Computed values

We ran rev-vdW-DF2 on a sheet of GeSb2Se2Te2 [R3m] (2 layers) (remark: doubtful) and found that its ionization potential is 4.91 eV.